Simulation summary

Within r2SCAN+rVV10, the band of the bend of CH bonded to two C and Ru (the 5th highest in wavenumber of 6 such; 2 modes per cell) at the reacting site before the step O-Ru(C5H5)(CO)2* + H2O → O-Ru(OH)(CO)2* + CpH (earlier: RuCpEt(CO)2 binds at O-H and loses Et as C2H6) on α-cristobalite SiO2(101) with 4.9 single silanols per nm² (1.6 nm² cell) (remark: not checked against measurements) is found to have an IIR per cell (E ⊥ surface) of 2.1 km/mol.